formula; space group; system; method; remark; vacuum work function [eV]; lab value
Ta2Rh3; Fdd2, #43; (100) facet, 9.4 Å film; v2-sregTM; -; 4.79; -
CaY3Bi4; P2/c, #13; (110) facet, 11.2 Å film; hybrid DFT (HSE06); -; 4.51; -
Zr2IrPtSi2; Pmn21, #31; (100) facet, 3.9 Å film; optB88-vdW; -; 4.47; -
Ca3Zn; Pnma, #62; (010) facet, 5.0 Å film; vdW-DF-cx; -; 1.16; -
Hf2Ni3CuAl2; P3m1, #156; (11-20) facet, 4.1 Å film; DFT (PBEsol); -; 4.41; -
YNi2SiP; I4mm; (100) surface, 3.9 Å film; MS-B86bl; -; 3.78; -
CaRh2GaSi; P4/nmm; (100) surface, 4.1 Å film; HISS; -; 3.93; -
TaCo3; I4/mmm, #139; (100) facet, 5.4 Å film; DFT (r2SCAN); -; 4.41; -
Ca3La4; I4/mmm, #139; (101) facet, 7.4 Å film; BLYP; -; 1.38; -
MoCu4; I4/mmm; (110) surface, 5.4 Å film; DFT (r2SCAN); -; 4.47; -
CoNi2Zn; P4/mmm; (110) surface, 3.6 Å film; DFT (r2SCAN); -; 4.61; -
VSiSb; P4/nmm, #129; (100) facet, 3.5 Å film; DFT (PBEsol); -; 4.42; -
NbNiB2; Pnma, #62; (001) facet, 8.1 Å film; hybrid DFT (HSE06); -; 4.67; -
V2MoMn; -; film with its surfaces parallel to the (110) planes, about 8 Å thick, with Hf for the outermost Mn; DFT (PBEsol); -; 4.50; -
MgY2Ga2; P4/mbm, #127; (100) facet, 14.6 Å film; DFT (LDA); -; 3.43; -
SrLaO4; Cm; (010) surface, 10.1 Å film; hybrid DFT (HSE06); -; 4.86; -
CrMoAs2; Pmc21; (010) surface, 18.7 Å film; DFT (LDA); -; 3.81; -
Co3Ga; -; (100) film, about 7 Å thick, with Sn for the outermost Ga; hybrid DFT (HSE06); doubtful; 4.25; -
HfNi7As2; I4/mmm, #139; (100) facet, 3.7 Å film; DFT (PBEsol); -; 4.48; -
V5Sb4; I4/m, #87; (110) facet, 20.7 Å film; r2SCAN+D3(BJ)+SOC; -; 4.40; -
Sc4Pt2AgZn; R-3m, #166; (11-20) facet, 11.6 Å film; AM05; -; 3.11; -
Zr2Ta2WC5; C2/m, #12; (100) facet, 9.2 Å film; DFT (PBEsol); -; 4.29; -
CaAuIn2; Cmcm, #63; (001) facet, 11.3 Å film; DFT (PBEsol); -; 4.08; -
CrIr; Cmmm, #65; (100) facet, 8.6 Å film; DFT (PBEsol); -; 4.74; -
RhIn2; Fm-3m; (111) surface, 3.6 Å film; LDA+SOC; -; 4.50; -
Rh; Fm-3m, #225; (001) facet, 17.0 Å film; WC; -; 5.21; Rh (fcc, Fm-3m): work function 4.8 eV (photoelectric)
CrIr3; Pmmn; (001) surface, 9.3 Å film; DFT (PBEsol); -; 5.35; -
MgPd3Cu2; P-3m1, #164; (10-10) facet, 14.7 Å film; DFT (LDA); -; 4.78; -
Y5AsSb4; I4/mmm, #139; (100) facet, 6.4 Å film; DFT (r2SCAN); -; 3.95; -
MoSi2-type Ti2Pd; -; (101) facet, 11.8 Å film; DFT (r2SCAN); -; 3.24; -
Nb6Ni7; -; (10-11) film, about 8 Å thick; hybrid DFT (HSE06); -; 4.16; -
Ta2AlC; R3m, #160; (11-20) facet, 7.7 Å film; DFT (r2SCAN); -; 3.69; -